Computed values

r²SCAN+D3(BJ)-ATM gives a neutral O interstitial in PdAu (C2/m) (36-atom cell) a density of states within about 0.4 eV of the Fermi energy of 0.711 states/eV per atom.
r²SCAN gives La2AgIn3 (P3m1) a calculated bandgap energy of 0.00 eV.